{"formula": "Hf10Ga3Pb2C6", "sg": "P-6m2", "xc": "r2SCAN meta-GGA", "magnetic moment [μB/atom]": 0.00}
{"formula": "Gd₈RhTa₇O₃₂", "sg": "C2, monoclinic", "xc": "r2SCAN meta-GGA", "remark": "the magnetic order is undecided", "magnetic moment [μB/atom]": 0.00}
{"formula": "CaBAsO₅", "sg": "P2₁/c, monoclinic", "xc": "r2SCAN meta-GGA", "magnetic moment [μB/atom]": 0.00}
{"formula": "OsMo₃Ta₄", "sg": "Pmmm, orthorhombic", "xc": "r2SCAN meta-GGA", "magnetic moment [μB/atom]": 0.00}
{"formula": "Sc₃KO₄", "sg": "R3̄m, rhombohedral", "xc": "r2SCAN meta-GGA", "magnetic moment [μB/atom]": 0.00}
{"formula": "BiScO3", "sg": "C2/c", "xc": "r2SCAN+rVV10", "magnetic moment [μB/atom]": 0.00}
{"formula": "Pt₄U₂K", "sg": "Immm, orthorhombic", "xc": "r2SCAN meta-GGA", "magnetic moment [μB/atom]": 0.00}
{"formula": "IrCo₃Fe₄", "sg": "Im3̄m, cubic", "xc": "r2SCAN meta-GGA", "magnetic moment [μB/atom]": 2.37}
{"formula": "WLaBaNaO₆", "sg": "P2₁, monoclinic", "xc": "r2SCAN+U", "magnetic moment [μB/atom]": 0.00}
{"formula": "Rb₄SeS", "sg": "P4/mmm, tetragonal", "xc": "rev-vdW-DF2", "magnetic moment [μB/atom]": 0.00}
{"formula": "CuKCsPO₄", "sg": "P2₁/c, monoclinic", "xc": "r2SCAN meta-GGA", "magnetic moment [μB/atom]": 0.00}
{"formula": "Hf2Bi2N", "sg": "I4/mmm", "xc": "vdW-DF-cx", "magnetic moment [μB/atom]": 0.00}